Crystal  Symmetry  Method  Energy of mixing from AlIn3As4 and AlIn3Sb4 in the P-43m structure [meV/atom]  Highest zone-centre vibration of the computed cell [cm⁻¹]
AlIn3Sb2As2  Cmm2  DFT (PBE)  22.69  290.7